The (102) surface of Ag3GeTe4 (I-42m) was studied in r2SCAN+rVV10, where its surface energy per unit area equals 0.33 J m-2. Within r²SCAN, the (1 3 0) facet of NdMn$_4$Si$_2$ (Cmmm, no. 65) is found to have a surface energy per unit area of 1.42 J m-2. The (0 1 0) facet of Lu$_7$Fe$_2$Te$_2$ (Imm2, no. 44) (no spin) was studied in r²SCAN, where its surface energy per unit area equals 0.75 J m-2. The (1 0 0) facet of Zn$_2$TiO$_4$ (Pnma, no. 62) was studied in r²SCAN, where its surface energy per unit area equals 0.90 J m-2. Within r2SCAN+rVV10, the (0 1 0) facet of NbW (Cmmm, no. 65) is found to have a surface energy per unit area of 3.17 J m-2. The (0 2 1) facet of LaSnO (Cmcm, no. 63) was studied in r²SCAN (remark: perhaps lowered by a distortion), where its surface energy per unit area equals 0.63 J m-2. Within r²SCAN, the (010) surface of Fe3CoGa (Cm) is found to have a surface energy per unit area of 2.07 J m-2. Within r2SCAN+U+rVV10, the (1 0 2) facet of Cu$_3$SiO$_4$ (Cccm, no. 66) is found to have a surface energy per unit area of 1.02 J m-2. Within r²SCAN, the (1 1 0) facet of Zn$_2$Ta$_2$O$_7$ (Fd$\bar{3}$m, no. 227) (remark: perhaps lowered by a distortion) is found to have a surface energy per unit area of 0.78 J m-2. Within r²SCAN, the (010) surface of LaGe (Pnma) is found to have a surface energy per unit area of 0.80 J m-2. The (0 3 2) facet of KTl$_2$BSe$_3$ (P2$_1$/m, no. 11) was studied in r2SCAN+rVV10, where its surface energy per unit area equals 0.29 J m-2. The (131) surface of LaNi4Si (Cmmm) (no spin) was studied in DFT-LDA, where its surface energy per unit area equals 1.86 J m-2. The (1 2 1) facet of Zr$_{54}$Os$_{17}$ (Immm, no. 71) was studied in r²SCAN, where its surface energy per unit area equals 1.97 J m-2. The (010) surface of PaOs (Cmcm) was studied in r²SCAN, where its surface energy per unit area equals 1.36 J m-2. The (1 0 1) facet of LaPd$_2$GaSi (P4/nmm, no. 129) was studied in r²SCAN, where its surface energy per unit area equals 1.36 J m-2. The (210) surface of V7Ge (Pm-3) was studied in r²SCAN, where its surface energy per unit area equals 2.73 J m-2.